Relaxed structures from a DFT study of interstitial O at the Σ5 (210)[001] symmetric tilt grain boundary in rock-salt TiN

They can include metastable forms and reference structures, such as a clean host or a free molecule. Learned potentials proposed many of the starting structures, and made any amorphous part.

A periodic cell (N104OTi104), relaxed in r2SCAN with the first 24 atoms held:
209
Lattice="8.4644 0 0 0 9.4634 0 0 0 26.5286" pbc="T T T"
Ti 2.116 4.108 1.014
Ti 6.348 4.108 1.014
N 0 4.194 0.982
N 4.232 4.194 0.982
Ti 0 8.84 1.014
Ti 4.232 8.84 1.014
N 2.116 8.925 0.982
N 6.348 8.925 0.982
N 2.116 2.374 1.881
N 6.348 2.374 1.881
N 0 7.105 1.881
N 4.232 7.105 1.881
N 0 2.374 24.647
N 4.232 2.374 24.647
N 2.116 7.105 24.647
N 6.348 7.105 24.647
Ti 0 4.108 25.515
Ti 4.232 4.108 25.515
N 2.116 4.194 25.547
N 6.348 4.194 25.547
Ti 2.116 8.84 25.515
Ti 6.348 8.84 25.515
N 0 8.925 25.547
N 4.232 8.925 25.547
Ti 0 2.413 2.039
Ti 4.232 2.414 2.04
Ti 2.117 7.143 2.036
Ti 6.347 7.143 2.036
N -0.001 0.463 2.805
N 4.232 0.463 2.806
Ti 2.115 0.557 2.764
Ti 6.348 0.558 2.764
N 2.116 5.193 2.805
N 6.348 5.192 2.805
Ti -0.001 5.291 2.769
Ti 4.231 5.294 2.768
Ti 2.117 3.327 3.813
N 4.231 3.309 3.782
Ti 6.346 3.327 3.813
N 8.463 3.31 3.78
N 2.115 8.038 3.782
N 6.347 8.039 3.782
Ti -0.001 8.06 3.815
Ti 4.232 8.062 3.813
N 2.116 1.402 4.723
Ti 4.231 1.361 4.739
N 6.347 1.402 4.723
Ti 8.463 1.367 4.74
Ti 2.118 6.093 4.733
N 4.231 6.135 4.724
Ti 6.345 6.093 4.732
N 8.463 6.134 4.719
N 2.115 4.236 5.713
Ti 4.231 4.217 5.665
N 6.348 4.235 5.713
Ti 8.463 4.219 5.669
N -0.001 8.955 5.698
Ti 2.114 8.953 5.665
N 4.232 8.963 5.712
Ti 6.348 8.952 5.665
Ti 2.12 2.337 6.627
N 4.231 2.331 6.622
Ti 6.342 2.336 6.627
N 8.463 2.324 6.619
N 2.115 7.066 6.625
Ti 4.231 7.062 6.626
N 6.347 7.065 6.625
Ti 8.463 7.054 6.624
N 2.112 0.43 7.536
N 6.348 0.43 7.536
N 4.23 5.168 7.543
N 8.463 5.159 7.542
Ti 4.23 0.448 7.592
Ti 8.463 0.432 7.569
Ti 2.108 5.184 7.594
Ti 6.354 5.184 7.595
N 2.115 3.263 8.524
Ti 4.231 3.3 8.506
N 6.346 3.263 8.524
Ti 8.462 3.285 8.492
Ti 2.116 8.03 8.523
N 4.231 7.999 8.531
Ti 6.345 8.031 8.523
N 8.463 8.004 8.529
Ti 2.076 1.329 9.425
Ti 6.383 1.329 9.425
Ti 4.23 6.079 9.445
Ti 8.462 6.077 9.421
N 4.23 1.364 9.467
N 8.462 1.355 9.453
N 2.112 6.097 9.474
N 6.349 6.097 9.474
N 8.462 4.211 10.382
Ti 2.128 4.134 10.465
Ti 6.333 4.133 10.465
N 4.23 4.215 10.464
N 2.112 8.939 10.455
Ti 4.231 8.856 10.49
N 6.347 8.939 10.455
Ti 8.462 8.874 10.499
Ti 4.229 2.259 11.19
Ti 2.065 6.991 11.221
Ti 6.395 6.991 11.221
N 2.135 2.291 11.326
N 6.324 2.291 11.327
Ti 8.462 2.366 11.385
N 4.23 7.044 11.373
N 8.462 7.006 11.367
Ti 2.118 0.58 12.24
Ti 6.341 0.58 12.24
N 4.23 0.503 12.287
N 8.462 0.464 12.274
Ti 8.462 5.108 12.318
N 2.123 5.224 12.289
N 6.336 5.224 12.289
Ti 4.23 5.335 12.26
O 8.461 3.284 12.912
N 2.107 0.62 14.25
N 6.352 0.62 14.251
Ti 4.229 0.678 14.284
Ti 8.462 0.696 14.293
N 4.23 5.333 14.256
Ti 2.105 5.419 14.29
Ti 6.354 5.419 14.291
N 8.462 5.425 14.317
N 4.23 2.413 15.156
N 2.116 7.157 15.158
N 6.343 7.157 15.158
Ti 2.104 2.363 15.331
Ti 6.356 2.362 15.331
N 8.462 2.384 15.279
Ti 4.23 7.098 15.317
Ti 8.462 7.12 15.332
Ti 4.231 4.222 16.044
Ti 8.462 4.228 16.056
N 2.112 4.317 16.073
N 6.348 4.317 16.073
Ti 2.12 8.96 16.051
N 4.23 9.047 16.076
Ti 6.341 8.96 16.051
N 8.462 9.067 16.083
Ti 4.23 1.439 17.093
Ti 8.463 1.429 17.127
N 2.117 1.455 17.07
N 6.344 1.455 17.07
Ti 2.117 6.174 17.098
N 4.231 6.187 17.057
Ti 6.343 6.174 17.098
N 8.463 6.196 17.072
Ti 2.114 3.391 18.018
N 4.231 3.352 18.004
Ti 6.347 3.391 18.018
N 8.463 3.358 18.015
N 2.116 8.086 18.007
Ti 4.23 8.12 18.014
N 6.346 8.086 18.007
Ti 8.463 8.129 18.017
Ti 2.119 0.525 18.942
Ti 6.343 0.525 18.942
Ti 4.231 5.258 18.934
Ti 8.463 5.261 18.947
N 4.23 0.509 18.992
N 8.462 0.507 19.009
N 2.114 5.243 18.992
N 6.346 5.242 18.992
N 2.116 2.4 19.907
Ti 4.231 2.401 19.907
N 6.346 2.4 19.907
Ti 8.463 2.4 19.916
Ti 2.115 7.131 19.906
N 4.231 7.132 19.902
Ti 6.347 7.13 19.906
N 8.463 7.131 19.906
N -0.001 4.29 20.82
N 4.231 4.29 20.817
N 2.116 9.02 20.821
N 6.347 9.02 20.821
Ti 2.116 4.273 20.871
Ti 6.346 4.273 20.871
Ti 4.231 9.004 20.874
Ti 8.463 9.004 20.871
Ti 2.116 1.41 21.792
N 4.231 1.447 21.804
Ti 6.346 1.41 21.792
N 8.463 1.446 21.809
Ti 4.231 6.141 21.79
Ti 8.463 6.141 21.794
N 2.115 6.179 21.804
N 6.347 6.179 21.804
N 2.115 3.342 22.747
N 6.347 3.342 22.747
Ti -0.001 3.361 22.713
Ti 4.231 3.359 22.712
Ti 2.116 8.091 22.714
N 4.231 8.072 22.747
Ti 6.347 8.091 22.714
N 8.463 8.072 22.749
N 2.116 0.481 23.727
N 6.348 0.481 23.727
N 0 5.213 23.728
N 4.232 5.213 23.726
Ti 4.231 0.57 23.759
Ti 8.463 0.569 23.761
Ti 2.116 5.302 23.76
Ti 6.347 5.302 23.76
Ti 2.117 2.426 24.485
Ti 6.347 2.426 24.485
Ti 0 7.157 24.486
Ti 4.232 7.158 24.484

A periodic cell (N104OTi104), relaxed in r2SCAN with the first 24 atoms held:
209
Lattice="8.4644 0 0 0 9.4634 0 0 0 26.5286" pbc="T T T"
Ti 2.116 4.108 1.014
Ti 6.348 4.108 1.014
N 0 4.194 0.982
N 4.232 4.194 0.982
Ti 0 8.84 1.014
Ti 4.232 8.84 1.014
N 2.116 8.925 0.982
N 6.348 8.925 0.982
N 2.116 2.374 1.881
N 6.348 2.374 1.881
N 0 7.105 1.881
N 4.232 7.105 1.881
N 0 2.374 24.647
N 4.232 2.374 24.647
N 2.116 7.105 24.647
N 6.348 7.105 24.647
Ti 0 4.108 25.515
Ti 4.232 4.108 25.515
N 2.116 4.194 25.547
N 6.348 4.194 25.547
Ti 2.116 8.84 25.515
Ti 6.348 8.84 25.515
N 0 8.925 25.547
N 4.232 8.925 25.547
Ti 4.229 2.421 2.044
Ti 8.462 2.421 2.045
Ti 6.344 7.149 2.038
Ti 2.115 7.15 2.041
N 4.226 0.473 2.805
N 8.459 0.472 2.804
Ti 2.11 0.565 2.767
Ti 6.342 0.565 2.765
N 2.111 5.203 2.805
N 6.343 5.204 2.805
Ti 4.227 5.299 2.771
Ti 8.458 5.297 2.77
Ti 2.108 3.344 3.819
N 4.223 3.325 3.784
Ti 6.339 3.345 3.817
N 8.456 3.324 3.785
N 2.108 8.056 3.784
Ti 4.223 8.075 3.814
N 6.34 8.055 3.781
Ti 8.457 8.074 3.817
N 2.103 1.424 4.728
Ti 4.219 1.385 4.742
N 6.337 1.423 4.721
Ti 8.452 1.385 4.738
Ti 2.103 6.116 4.74
Ti 6.337 6.115 4.738
N 4.22 6.157 4.727
N 8.453 6.154 4.724
Ti 4.216 4.244 5.663
Ti 8.45 4.243 5.665
N 2.101 4.26 5.718
N 6.334 4.261 5.715
Ti 2.099 8.978 5.664
N 4.216 8.989 5.711
Ti 6.335 8.981 5.673
N 8.451 8.99 5.711
Ti 2.096 2.365 6.635
N 4.212 2.365 6.623
Ti 6.331 2.366 6.62
N 8.445 2.365 6.635
N 2.099 7.095 6.627
Ti 4.217 7.098 6.627
N 6.331 7.094 6.619
Ti 8.444 7.096 6.626
N 2.091 0.471 7.545
N 6.326 0.47 7.529
N 4.211 5.206 7.541
N 8.444 5.198 7.542
Ti 4.2 0.485 7.586
Ti 8.449 0.478 7.586
Ti 2.09 5.215 7.599
Ti 6.333 5.228 7.592
N 2.085 3.307 8.54
Ti 4.205 3.345 8.505
N 6.323 3.311 8.516
Ti 8.436 3.334 8.547
N 4.215 8.044 8.53
N 8.443 8.037 8.522
Ti 2.099 8.077 8.515
Ti 6.328 8.074 8.505
Ti 2.055 1.388 9.444
Ti 6.335 1.367 9.41
Ti 4.204 6.128 9.439
Ti 8.447 6.113 9.437
N 4.197 1.406 9.456
N 8.432 1.417 9.505
N 2.094 6.135 9.474
N 6.327 6.15 9.466
N 4.194 4.269 10.448
N 2.101 8.988 10.448
Ti 2.078 4.163 10.503
Ti 6.312 4.197 10.469
N 8.428 4.255 10.47
Ti 4.226 8.909 10.485
Ti 8.445 8.91 10.499
N 6.33 9.015 10.485
Ti 4.19 2.311 11.18
N 6.236 2.369 11.173
Ti 2.096 7.04 11.213
Ti 6.332 7.064 11.207
Ti 8.374 2.347 11.382
N 2.073 2.35 11.396
N 4.215 7.101 11.379
N 8.449 7.078 11.359
N 0.023 0.399 12.234
Ti 2.103 0.612 12.245
Ti 8.437 5.349 12.25
Ti 4.228 5.366 12.247
N 4.237 0.592 12.284
Ti 6.379 0.764 12.319
N 2.104 5.279 12.286
N 6.332 5.287 12.271
O 7.403 2.374 13.265
N 2.107 0.592 14.245
Ti 8.43 0.764 14.21
N 4.24 5.279 14.243
N 6.321 0.398 14.294
Ti 4.241 0.612 14.284
N 0.012 5.287 14.257
Ti 6.372 5.35 14.278
Ti 2.116 5.366 14.281
Ti 6.435 2.347 15.146
N 4.271 2.35 15.132
N 2.129 7.1 15.149
N 6.36 7.078 15.168
Ti 2.155 2.311 15.349
Ti 4.248 7.04 15.316
Ti 0.012 7.064 15.322
N 0.108 2.369 15.355
Ti 4.268 4.163 16.025
Ti 2.119 8.908 16.044
Ti 6.364 8.91 16.03
N 0.014 9.015 16.043
Ti 0.032 4.197 16.059
N 2.15 4.269 16.08
N 6.381 4.255 16.058
N 4.244 8.988 16.08
N 6.378 1.416 17.024
Ti 0.009 1.366 17.119
N 2.149 1.405 17.072
Ti 4.29 1.387 17.085
N 0.018 6.15 17.062
Ti 2.141 6.127 17.09
N 4.252 6.134 17.054
Ti 6.362 6.113 17.091
N 0.023 3.312 18.013
Ti 2.141 3.345 18.023
N 4.261 3.307 17.989
Ti 6.373 3.334 17.982
N 2.131 8.044 17.998
N 6.367 8.037 18.007
Ti 0.018 8.073 18.024
Ti 4.245 8.076 18.013
Ti 2.145 0.486 18.942
Ti 6.362 0.477 18.942
Ti 0.013 5.228 18.937
Ti 4.256 5.215 18.929
N 0.019 0.47 18.999
N 4.253 0.47 18.983
N 2.134 5.206 18.987
N 6.366 5.198 18.986
Ti 0.015 2.365 19.907
N 2.134 2.365 19.905
Ti 4.25 2.365 19.894
N 6.365 2.364 19.893
N 0.015 7.095 19.909
Ti 2.129 7.097 19.901
N 4.247 7.095 19.901
Ti 6.366 7.096 19.903
N 0.013 4.261 20.813
N 4.247 4.26 20.811
N 2.132 8.989 20.818
N 6.361 8.989 20.818
Ti 2.13 4.244 20.866
Ti 6.36 4.243 20.864
Ti 0.011 8.98 20.855
Ti 4.248 8.978 20.864
N 0.01 1.423 21.808
Ti 2.128 1.385 21.786
N 4.243 1.424 21.801
Ti 6.358 1.385 21.79
Ti 0.01 6.115 21.791
Ti 4.243 6.116 21.789
N 2.127 6.157 21.802
N 6.358 6.154 21.804
Ti 0.007 3.345 22.712
N 2.123 3.325 22.745
Ti 4.239 3.344 22.71
N 6.355 3.324 22.743
N 0.007 8.056 22.747
Ti 2.124 8.076 22.715
N 4.239 8.057 22.744
Ti 6.354 8.075 22.712
N 2.121 0.473 23.724
N 6.353 0.472 23.724
N 0.005 5.204 23.723
N 4.237 5.203 23.723
Ti 0.005 0.565 23.764
Ti 4.236 0.564 23.762
Ti 2.12 5.298 23.758
Ti 6.353 5.297 23.759
Ti 2.118 2.42 24.484
Ti 6.35 2.421 24.484
Ti 0.003 7.149 24.491
Ti 4.233 7.15 24.488

A periodic cell (N104OTi104), relaxed in r2SCAN with the first 24 atoms held:
209
Lattice="8.4644 0 0 0 9.4634 0 0 0 26.5286" pbc="T T T"
Ti 2.116 4.108 1.014
Ti 6.348 4.108 1.014
N 0 4.194 0.982
N 4.232 4.194 0.982
Ti 0 8.84 1.014
Ti 4.232 8.84 1.014
N 2.116 8.925 0.982
N 6.348 8.925 0.982
N 2.116 2.374 1.881
N 6.348 2.374 1.881
N 0 7.105 1.881
N 4.232 7.105 1.881
N 0 2.374 24.647
N 4.232 2.374 24.647
N 2.116 7.105 24.647
N 6.348 7.105 24.647
Ti 0 4.108 25.515
Ti 4.232 4.108 25.515
N 2.116 4.194 25.547
N 6.348 4.194 25.547
Ti 2.116 8.84 25.515
Ti 6.348 8.84 25.515
N 0 8.925 25.547
N 4.232 8.925 25.547
Ti 4.234 2.434 2.045
Ti 8.463 2.434 2.045
Ti 2.116 7.162 2.036
Ti 6.348 7.165 2.044
N -0.001 0.493 2.799
N 4.232 0.493 2.799
Ti 2.115 0.577 2.763
Ti 6.348 0.579 2.769
N 2.116 5.224 2.799
N 6.348 5.223 2.8
Ti 0 5.311 2.768
Ti 4.231 5.311 2.768
Ti 2.116 3.38 3.811
N 4.232 3.359 3.779
Ti 6.347 3.378 3.813
N 8.463 3.359 3.779
N 2.115 8.09 3.774
Ti 4.234 8.106 3.809
N 6.347 8.09 3.78
Ti 8.461 8.107 3.808
Ti 4.232 1.431 4.735
Ti 8.463 1.43 4.734
N 2.115 1.469 4.707
N 6.348 1.472 4.723
Ti 2.115 6.165 4.729
N 4.233 6.205 4.723
Ti 6.348 6.165 4.731
N 8.462 6.205 4.723
Ti 6.346 9.029 5.646
N 2.116 4.328 5.7
Ti 4.236 4.306 5.653
N 6.348 4.327 5.707
Ti 8.458 4.306 5.652
Ti 2.116 9.047 5.67
N 4.234 9.054 5.7
N 8.461 9.054 5.7
Ti 2.115 2.447 6.586
N 4.233 2.438 6.61
Ti 6.347 2.445 6.618
N 8.462 2.437 6.61
Ti 0.001 7.179 6.614
N 2.115 7.168 6.594
Ti 4.229 7.18 6.614
N 6.347 7.175 6.627
N 2.115 0.545 7.511
N 6.346 0.553 7.535
N 4.233 5.296 7.534
N 8.46 5.296 7.534
Ti 4.248 0.575 7.58
Ti 8.445 0.574 7.579
Ti 2.114 5.321 7.571
Ti 6.347 5.314 7.587
Ti 0.027 3.437 8.494
N 2.115 3.406 8.483
Ti 4.203 3.437 8.494
N 6.347 3.409 8.503
Ti 2.115 8.137 8.484
N 4.23 8.15 8.521
N 8.463 8.149 8.521
Ti 6.347 8.178 8.54
Ti 2.114 1.428 9.354
N 4.233 1.518 9.446
Ti 6.347 1.498 9.437
N 8.46 1.518 9.446
Ti 4.248 6.247 9.429
Ti 8.445 6.248 9.428
N 2.114 6.271 9.444
N 6.347 6.264 9.47
Ti 6.345 4.333 10.442
N 0.007 4.391 10.439
Ti 2.116 4.439 10.391
N 4.221 4.391 10.439
N 2.114 9.138 10.431
Ti 0.04 9.061 10.485
Ti 4.189 9.061 10.484
N 6.346 9.125 10.483
O 2.114 2.525 11.016
Ti 4.327 2.458 11.174
Ti 8.366 2.457 11.174
Ti 2.114 7.224 11.192
Ti 6.346 7.176 11.228
N 6.346 2.505 11.363
N 0.003 7.242 11.383
N 4.225 7.242 11.383
Ti 0.022 5.473 12.229
N 2.114 5.459 12.203
Ti 4.205 5.474 12.229
N 0.056 0.802 12.301
N 4.171 0.802 12.301
Ti 6.346 0.753 12.252
N 6.346 5.412 12.261
Ti 2.114 1.314 12.621
N 2.114 2.998 13.466
N 6.346 0.434 14.231
Ti 2.115 4.923 14.157
N 4.238 5.146 14.22
N 8.454 5.147 14.22
N 2.114 0.362 14.325
Ti 4.262 0.524 14.303
Ti 8.431 0.524 14.303
Ti 6.346 5.289 14.251
N 4.262 2.217 15.239
N 8.43 2.217 15.238
N 2.114 6.933 15.168
N 6.346 6.979 15.158
Ti 2.114 2.279 15.253
Ti 0.065 6.926 15.305
Ti 4.164 6.926 15.306
Ti 6.346 2.206 15.357
Ti 2.114 8.825 16.029
Ti 6.348 8.791 16.049
N 2.114 4.139 16.128
Ti 4.249 4.075 16.054
Ti 8.444 4.074 16.055
N 6.346 4.159 16.065
N 4.231 8.867 16.088
N 8.461 8.867 16.088
Ti 0.023 1.262 17.122
N 2.114 1.28 17.106
Ti 4.206 1.262 17.122
N 6.347 1.305 17.077
N 0.003 6.037 17.051
Ti 2.114 5.991 17.083
N 4.227 6.037 17.051
Ti 6.347 6.02 17.08
Ti 2.114 3.23 18.032
N 4.232 3.212 18.011
Ti 6.347 3.25 18.035
N 8.462 3.212 18.011
N 2.115 7.935 18.014
N 6.347 7.944 18
Ti 4.232 7.968 18.017
Ti 8.462 7.968 18.018
Ti 6.346 0.399 18.948
Ti 0.01 5.14 18.935
Ti 4.219 5.141 18.935
Ti 2.115 0.39 18.97
N 4.229 0.382 19.004
N 8.463 0.382 19.004
N 2.115 5.116 18.99
N 6.346 5.124 18.987
N 2.115 2.285 19.918
Ti 4.238 2.297 19.915
N 6.347 2.291 19.913
Ti 8.456 2.297 19.915
N -0.001 7.022 19.91
Ti 2.115 7.013 19.919
N 4.23 7.022 19.91
Ti 6.347 7.019 19.906
N 0 4.202 20.817
N 4.231 4.202 20.816
N 2.116 8.921 20.835
N 6.348 8.926 20.822
Ti 2.115 4.18 20.863
Ti 6.347 4.184 20.864
Ti 0 8.915 20.863
Ti 4.23 8.916 20.863
Ti 2.115 1.336 21.798
Ti 6.348 1.332 21.792
N 4.232 1.375 21.813
N 8.463 1.375 21.813
N 2.115 6.105 21.816
Ti 4.234 6.064 21.794
N 6.347 6.108 21.809
Ti 8.461 6.064 21.795
Ti 4.234 3.311 22.72
N 6.347 3.291 22.749
Ti 8.461 3.311 22.72
Ti 2.115 8.041 22.719
Ti 6.348 8.043 22.721
N 2.115 3.29 22.751
N 4.231 8.018 22.752
N 8.463 8.018 22.752
N 2.116 0.451 23.729
N 6.348 0.452 23.725
N 4.232 5.182 23.726
N 8.463 5.182 23.726
Ti 4.231 0.554 23.767
Ti 8.463 0.554 23.767
Ti 2.115 5.286 23.761
Ti 6.347 5.288 23.763
Ti 2.116 2.407 24.494
Ti 6.348 2.407 24.493
Ti 4.234 7.135 24.498
Ti 8.462 7.135 24.498

A periodic cell (N104OTi104), relaxed in r2SCAN with the first 24 atoms held:
209
Lattice="8.4644 0 0 0 9.4634 0 0 0 26.5286" pbc="T T T"
Ti 2.116 4.108 1.014
Ti 6.348 4.108 1.014
N 0 4.194 0.982
N 4.232 4.194 0.982
Ti 0 8.84 1.014
Ti 4.232 8.84 1.014
N 2.116 8.925 0.982
N 6.348 8.925 0.982
N 2.116 2.374 1.881
N 6.348 2.374 1.881
N 0 7.105 1.881
N 4.232 7.105 1.881
N 0 2.374 24.647
N 4.232 2.374 24.647
N 2.116 7.105 24.647
N 6.348 7.105 24.647
Ti 0 4.108 25.515
Ti 4.232 4.108 25.515
N 2.116 4.194 25.547
N 6.348 4.194 25.547
Ti 2.116 8.84 25.515
Ti 6.348 8.84 25.515
N 0 8.925 25.547
N 4.232 8.925 25.547
Ti 0.005 2.415 2.035
Ti 4.233 2.416 2.038
Ti 2.119 7.152 2.045
Ti 6.351 7.152 2.046
N 0.006 0.47 2.805
N 4.238 0.469 2.804
Ti 2.12 0.567 2.771
Ti 6.355 0.566 2.771
N 2.122 5.204 2.805
N 6.354 5.204 2.803
Ti 0.006 5.294 2.757
Ti 4.237 5.293 2.764
N 0.009 3.321 3.78
Ti 2.124 3.345 3.813
N 4.24 3.322 3.782
Ti 6.358 3.345 3.819
Ti 0.01 8.072 3.816
N 2.125 8.055 3.784
Ti 4.24 8.074 3.82
N 6.358 8.055 3.785
Ti 0.013 1.378 4.733
N 2.13 1.424 4.726
Ti 4.245 1.383 4.733
N 6.36 1.421 4.723
Ti 2.128 6.114 4.737
Ti 6.364 6.116 4.733
N 0.013 6.154 4.726
N 4.246 6.156 4.73
Ti 0.015 4.248 5.673
Ti 4.251 4.249 5.668
N 2.135 4.256 5.709
N 6.365 4.251 5.703
N 0.016 8.992 5.714
Ti 2.134 8.971 5.662
N 4.251 8.992 5.718
Ti 6.364 8.97 5.663
N 0.019 2.363 6.615
Ti 2.138 2.364 6.626
N 4.252 2.362 6.625
Ti 6.366 2.356 6.626
Ti 0.019 7.108 6.641
N 2.14 7.093 6.62
Ti 4.256 7.096 6.639
N 6.368 7.091 6.634
N 2.14 0.473 7.541
N 6.371 0.461 7.545
N 0.024 5.198 7.532
N 4.258 5.2 7.546
Ti 0.015 0.507 7.585
Ti 4.264 0.486 7.596
Ti 2.148 5.215 7.582
Ti 6.368 5.194 7.565
Ti 0.023 3.332 8.503
N 2.138 3.311 8.528
Ti 4.252 3.344 8.513
N 6.372 3.304 8.52
N 0.03 8.036 8.512
N 4.266 8.033 8.535
Ti 2.16 8.075 8.507
Ti 6.367 8.058 8.549
Ti 2.135 1.394 9.443
Ti 6.38 1.382 9.443
Ti 4.314 6.109 9.441
Ti 8.456 6.08 9.418
N 0.024 1.415 9.469
N 4.259 1.405 9.471
N 2.155 6.137 9.453
N 6.384 6.141 9.495
N 4.251 4.26 10.449
Ti 0.043 8.891 10.367
Ti 2.134 4.175 10.48
Ti 6.364 4.192 10.504
N 0.02 4.272 10.483
Ti 4.274 8.89 10.48
N 2.15 9.006 10.46
N 6.399 8.98 10.488
Ti 4.258 2.322 11.206
Ti 0.016 2.355 11.193
Ti 2.153 7.043 11.174
N 0.124 7.108 11.161
N 6.371 2.341 11.373
N 2.131 2.369 11.386
N 4.278 7.08 11.382
Ti 6.476 7.114 11.505
Ti 2.219 0.635 12.246
N 6.329 5.131 12.24
Ti 4.237 5.349 12.244
N 4.243 0.539 12.289
O 0.019 0.57 12.264
Ti 6.279 0.607 12.261
N 2.12 5.33 12.282
Ti 8.454 5.507 12.335
N 7.414 7.218 13.26
N 2.082 0.551 14.226
N 4.228 5.332 14.248
Ti 6.36 5.511 14.199
Ti 4.226 0.643 14.308
N 6.329 0.578 14.258
Ti 8.414 0.603 14.31
N 0.016 5.128 14.291
Ti 2.11 5.349 14.287
Ti 8.34 7.111 15.03
N 2.067 7.084 15.14
N 8.44 2.345 15.168
N 4.207 2.38 15.162
Ti 2.082 2.311 15.314
Ti 6.328 2.343 15.329
Ti 4.192 7.049 15.351
N 6.224 7.115 15.367
Ti 8.436 4.198 16.029
N 6.323 4.292 16.048
Ti 2.078 8.897 16.023
Ti 4.221 4.187 16.05
N 2.095 4.261 16.079
Ti 6.293 8.939 16.074
N 4.184 9.008 16.087
N 8.42 8.992 16.053
N 8.425 6.148 17.031
N 2.085 1.408 17.055
Ti 4.194 1.407 17.099
N 6.32 1.426 17.069
Ti 8.442 1.394 17.098
Ti 2.035 6.123 17.089
N 4.191 6.144 17.073
Ti 6.35 6.104 17.119
N 4.209 3.318 18.003
Ti 6.32 3.344 18.03
N 8.437 3.312 18.011
Ti 2.094 3.35 18.012
N 2.079 8.042 17.989
N 6.315 8.047 18.017
Ti 4.194 8.08 18.02
Ti 8.433 8.07 17.967
Ti 2.079 0.487 18.929
Ti 6.331 0.5 18.941
Ti 4.193 5.221 18.943
N 4.205 0.478 18.989
N 8.438 0.467 18.986
N 2.086 5.207 18.983
N 6.321 5.207 18.998
Ti 8.446 5.203 18.959
N 2.094 2.365 19.903
Ti 4.213 2.371 19.907
N 6.326 2.365 19.914
Ti 8.439 2.364 19.903
Ti 2.089 7.099 19.894
N 4.208 7.1 19.905
Ti 6.328 7.1 19.909
N 8.44 7.099 19.89
N 4.212 4.26 20.82
N 8.447 4.257 20.825
N 2.096 8.994 20.811
N 6.33 8.996 20.815
Ti 2.095 4.251 20.862
Ti 6.331 4.253 20.855
Ti 4.212 8.978 20.864
Ti 8.446 8.976 20.864
Ti 2.1 1.385 21.794
N 4.216 1.427 21.803
Ti 6.334 1.385 21.795
N 8.45 1.423 21.806
Ti 4.216 6.118 21.788
Ti 8.449 6.119 21.795
N 2.1 6.158 21.801
N 6.334 6.157 21.809
N 2.106 3.326 22.745
Ti 4.221 3.345 22.717
N 6.337 3.325 22.749
Ti 8.455 3.346 22.712
Ti 2.106 8.077 22.709
N 4.221 8.058 22.745
Ti 6.337 8.078 22.712
N 8.453 8.057 22.744
N 2.109 0.471 23.724
N 6.341 0.472 23.724
N 4.225 5.205 23.724
N 8.458 5.204 23.726
Ti 4.225 0.568 23.757
Ti 8.457 0.566 23.759
Ti 2.11 5.296 23.762
Ti 6.34 5.297 23.765
Ti 2.115 2.418 24.49
Ti 6.343 2.417 24.493
Ti 4.229 7.153 24.485
Ti 8.461 7.153 24.484
